{"formula": "hexagonal lanthanum oxide", "sg": "P-3m1, #164", "case": "vacant La site, charge 0, spin 1/2, about C1 symmetry, nucleus: O with 1 O at 1.33 Å and 2 La at 2.63 to 2.84 Å, part of the defect and with the most spin", "xc": "PBEsol on HSE06 geometries", "remark": "a lower, rearranged state exists; the state is in doubt", "isotropic hyperfine interaction with the oxygen-17 nucleus [MHz]": -17.2, "axial component of the ¹⁷O hyperfine tensor, (A∥ − A_iso)/2 [MHz]": -80.4, "nuclear quadrupole coupling constant of ¹⁷O [MHz]": 15.1, "net spin within the atom's Voronoi cell [electrons]": 0.484}
{"formula": "monoclinic HfO2", "sg": "P21/c", "case": "vacancy of Hf next to a vacancy of O, charge -1, spin 1/2, on the O site with 3 Hf at a mean 2.08 Å, about C1 symmetry, nucleus: O with 2 Hf at 2.12 to 2.19 Å, with the most spin", "xc": "HSE06", "remark": "this charge is never the stable one", "isotropic hyperfine interaction with the oxygen-17 nucleus [MHz]": -44.9, "axial component of the ¹⁷O hyperfine tensor, (A∥ − A_iso)/2 [MHz]": -129, "nuclear quadrupole coupling constant of ¹⁷O [MHz]": -15.2, "nuclear quadrupole coupling asymmetry η": 0.10, "net spin within the atom's Voronoi cell [electrons]": 0.886, "site-projected net spin of s character (PAW sphere) [electrons]": 0.012}
{"formula": "α-quartz silica", "case": "Zr atom occupying a Si lattice site, charge -1, spin 1/2, about C2 symmetry, nucleus: O with 1 Si at 1.58 Å and 1 Zr at 2.00 Å, 2.0 Å from the atom with the most spin, mean of 2 alike", "xc": "HSE06", "remark": "a lower, rearranged state exists", "isotropic hyperfine interaction with the oxygen-17 nucleus [MHz]": -1.90, "axial component of the ¹⁷O hyperfine tensor, (A∥ − A_iso)/2 [MHz]": -4.13, "nuclear quadrupole coupling constant of ¹⁷O [MHz]": -2.48, "nuclear quadrupole coupling asymmetry η": 0.49, "net spin within the atom's Voronoi cell [electrons]": 0.052, "PAW-sphere p spin population of the atom [electrons]": 0.013}
{"formula": "HfZrO4", "sg": "Pc", "case": "Ge on Hf's site, polar orthorhombic phase, Hf and Zr in alternate (001) planes, charge +1, spin 1/2, about C1 symmetry, nucleus: O with 1 Ge at 1.98 Å, 1 Hf at 2.09 Å and 1 Zr at 2.24 Å, 2.32 Å from the atom with the most spin", "xc": "HSE06", "isotropic hyperfine interaction with the oxygen-17 nucleus [MHz]": -43.9, "axial component of the ¹⁷O hyperfine tensor, (A∥ − A_iso)/2 [MHz]": -42.8, "nuclear quadrupole coupling constant of ¹⁷O [MHz]": -3.77, "nuclear quadrupole coupling asymmetry η": 0.43, "net spin within the atom's Voronoi cell [electrons]": 0.255, "site-projected net spin of s character (PAW sphere) [electrons]": 0.007}
{"formula": "InGaZnO4", "sg": "P2/m", "case": "Mn on Ga's site, Ga and Zn ordered in rows, charge 0, spin 2, about Cs symmetry, nucleus: O with 2 Zn at 1.96 Å, 1 Mn at 1.97 Å and 1 Ga at 2.08 Å, 1.97 Å from the atom with the most spin", "xc": "HSE06", "isotropic hyperfine interaction with the oxygen-17 nucleus [MHz]": -8.30, "axial component of the ¹⁷O hyperfine tensor, (A∥ − A_iso)/2 [MHz]": 0.97, "nuclear quadrupole coupling constant of ¹⁷O [MHz]": 1.23, "nuclear quadrupole coupling asymmetry η": 0.45, "net spin within the atom's Voronoi cell [electrons]": 0.068, "site-projected net spin of s character (PAW sphere) [electrons]": 0.004}
{"formula": "beta-gallium oxide", "sg": "C2/m, #12", "case": "interstitial O, charge +1, spin 1/2, about C1 symmetry, nucleus: O with 3 Ga at 1.84 to 1.96 Å, 2.44 Å from the atom with the most spin", "xc": "r2SCAN on HSE06 geometries", "remark": "in a test radical the isotropic part was over 25% off the all-electron value", "isotropic hyperfine interaction with the oxygen-17 nucleus [MHz]": -3.29, "axial component of the ¹⁷O hyperfine tensor, (A∥ − A_iso)/2 [MHz]": -3.05}
{"formula": "alpha-alumina", "sg": "R-3c, #167", "case": "C atom occupying an Al lattice site neighboring a vacant O site, charge 0, spin 1/2, about C1 symmetry, nucleus: O with 1 C at 1.47 Å and 3 Al at 1.90 to 2.21 Å, 1.47 Å from the atom with the most spin", "xc": "PBEsol on HSE06 geometries", "remark": "this charge is never the stable one", "isotropic hyperfine interaction with the oxygen-17 nucleus [MHz]": -5.38, "axial component of the ¹⁷O hyperfine tensor, (A∥ − A_iso)/2 [MHz]": -9.16, "nuclear quadrupole coupling constant of ¹⁷O [MHz]": -7.17, "net spin within the atom's Voronoi cell [electrons]": 0.051}
{"formula": "rutile (titanium dioxide)", "case": "vacant O site, charge 0, spin 1, about C1 symmetry, nucleus: O with 3 Ti at 1.87 to 2.00 Å, 4.04 Å from the atom with the most spin", "xc": "DD-PBE0 on HSE06 geometries", "isotropic hyperfine interaction with the oxygen-17 nucleus [MHz]": 3.21, "axial component of the ¹⁷O hyperfine tensor, (A∥ − A_iso)/2 [MHz]": -1.56, "net spin within the atom's Voronoi cell [electrons]": 0.013}
{"formula": "monoclinic zirconia", "sg": "P2_1/c, #14", "case": "Ge atom occupying a Zr lattice site, charge +1, spin 1/2, about C1 symmetry, nucleus: O with 1 Ge at 1.88 Å and 2 Zr at 2.15 to 2.28 Å, 2.62 Å from the atom with the most spin", "xc": "PBEsol on HSE06 geometries", "isotropic hyperfine interaction with the oxygen-17 nucleus [MHz]": -2.45, "axial component of the ¹⁷O hyperfine tensor, (A∥ − A_iso)/2 [MHz]": -9.54, "nuclear quadrupole coupling constant of ¹⁷O [MHz]": -4.86, "net spin within the atom's Voronoi cell [electrons]": 0.060}
{"formula": "Si2N2O", "sg": "Cmc21", "case": "N on O's site next to interstitial H, charge -1, spin 1/2, about Cs symmetry, nucleus: O with 2 Si at 1.62 to 1.63 Å, 3.81 Å from the atom with the most spin, mean of 2 alike", "xc": "DD-PBE0 on HSE06 geometries", "remark": "this charge is never the stable one", "isotropic hyperfine interaction with the oxygen-17 nucleus [MHz]": -10.0, "axial component of the ¹⁷O hyperfine tensor, (A∥ − A_iso)/2 [MHz]": -0.29, "nuclear quadrupole coupling constant of ¹⁷O [MHz]": -5.45, "net spin within the atom's Voronoi cell [electrons]": 0.004}